AgInTe2 (R-3m), (11-20) surface, 4.2 Å film by optB88-vdW (remark: doubtful: it includes the strain energy of another functional's geometry) -> specific surface energy 0.3 J/m2
Ca₂F₆Sr (Immm, #71), (110) slab, thickness t = 9.8 Å by PBE -> specific surface energy 0.3 J/m2
L21 Co₂FeGe, (110) slab, thickness t = 8.0 Å by PBEsol -> specific surface energy 1.9 J/m2
Ge₂SeSnTe₂ (P3m1, #156), (112̄0) slab, thickness t = 8.3 Å by PBEsol -> specific surface energy 0.3 J/m2
SiO2 (Cc), (010) surface, 4.4 Å film by Vashishta (force field) -> specific surface energy 0.3 J/m2; vs measured: SiO2 (amorphous, fused silica): mean surface energy = 0.3 J/m² (approximate, solid-vapour)
MoN₂W (P6₃/mmc, #194), (112̄0) slab, thickness t = 5.7 Å by PBE -> specific surface energy 2.3 J/m2
B1 scandium nitride, (001) slab, thickness t = 13.4 Å by PET-OMat-S (machine-learned potential) -> specific surface energy 1.2 J/m2
La3LuO6 (P3m1), (11-20) surface, 7.7 Å film by PBE -> specific surface energy 0.9 J/m2
AlGaP₂ (P3m1, #156), (112̄0) slab, thickness t = 3.9 Å by LDA (remark: doubtful: it includes the strain energy of another functional's geometry) -> specific surface energy 0.8 J/m2
SnS (tin monosulfide) (Pnma, #62), (010) slab, thickness t = 4.0 Å by MACE-MPA-0 (machine-learned potential) -> specific surface energy 0.2 J/m2
BeCd₂SSe₂ (Imm2, #44), (010) slab, thickness t = 18.4 Å by PBE -> specific surface energy 0.3 J/m2
1H-AlCaSi (P6̄m2, #187), (112̄0) slab, thickness t = 10.5 Å by r2SCAN (remark: doubtful: it includes the strain energy of another functional's geometry) -> specific surface energy 1.1 J/m2
chalcopyrite lithium indium diselenide, (110) slab, thickness t = 8.4 Å by LDA (remark: doubtful: it includes the strain energy of another functional's geometry) -> specific surface energy 0.5 J/m2
AgAl₂Cu (Imm2, #44), (100) slab, thickness t = 7.3 Å by PBE -> specific surface energy 0.9 J/m2
AlAs₂Ga (Pmc2₁, #26), (010) slab, thickness t = 20.8 Å by MS2 (remark: doubtful: it includes the strain energy of another functional's geometry) -> specific surface energy 0.8 J/m2
CSi₆Sn (R3m, #160), (112̄0) slab, thickness t = 11.2 Å by r²SCAN+rVV10 (remark: doubtful: it includes the strain energy of another functional's geometry) -> specific surface energy 1.2 J/m2